DFT-r2SCAN predicts that Pb₆PdLa₂ (space group Fm3̄m) has a formation enthalpy of -0.41 eV atom⁻¹.